Al4N3As in Cm, #8 / SCAN / N(E) within ~0.2 eV of EF 0.030 states/eV per atom